## 4H-ZnS [P63mc], -4.5% biaxial strain in the (0001) plane, other dimensions held
HSE06@PBE results
calculated minimum vertical band gap: 3.478 eV
observed: unstrained ZnS (4H, P63mc): band gap 3.85 eV